Compound  System  Theory  Result
second intermediate for Si-N bond breaking in wet etching of silicon nitride by aqueous HF2⁻ (cluster model Si(NH2)2(OH)-NHSiH3)  no further explicit waters, etchant at 1 mol/L, associative path; at this point: adduct  ωB97M-V/SMD//B3LYP-D4  Si-N Wiberg bond order (bond to the leaving group) 0.33; intrinsic atomic orbital charge on the central Si 1.80 e; intrinsic atomic orbital charge on the leaving N -0.97 e; Si-F Wiberg bond order (new bond) 0.49
second transition state in the aqueous cleavage of the Si-N bond of Si(NHSiH3)(NH2)2-NHSiH3 (a cluster model of silicon nitride) by F⁻ with NH4⁺  3 further explicit waters, etchant at 1 mol/L, its parts already together, associative path; at this point: H transfer  ωB97M-V/SMD//B3LYP-D4  Si-N Wiberg bond order (bond to the leaving group) 0.50; intrinsic atomic orbital charge on the central Si 1.73 e; intrinsic atomic orbital charge on the leaving N -1.06 e